GdScO2 in R-3m by optB86b-vdW+U → magnetic moment per atom 1.75 μB/atom
VGeP in P4/nmm, in the unit cell of TaGeP by revTPSS → DOS within ~0.2 eV of EF 0.361 states/eV per atom
In3Al2AsSb4 in R3m, -1.5% biaxial strain in the (0001) plane, other dimensions held by HSE06 hybrid DFT → computed Eg 0.41 eV
Cd4MgZnSe5Te in Cm by DFT (PBEsol) (remark: without LO-TO splitting) → ω_max(Γ) 290 cm⁻¹